DFT results

compound  case  functional  remark  Ru 3d5/2 binding energy (referenced to the Fermi level, calibrated to one measured line) [eV]  Ru 3d5/2 chemical shift referenced to the substrate's own Ru 3d5/2 line [eV]
Ru(0001) (clean surface)  surface Ru atom (bonded to 9 Ru, and to Ru of the adsorbate; level with the adsorbate-free surface's top heavy atom; one of 3 alike) beside the adsorbed product of the step Ru(EtCp)2 → Ru(EtCp)* + EtCp*, coverage 0.99 × 10¹⁴ cm⁻²  RPBE ΔSCF on r²SCAN+rVV10 geometries  its lab check passed, but had no case like this; the product may have lower forms  279.82  -0.18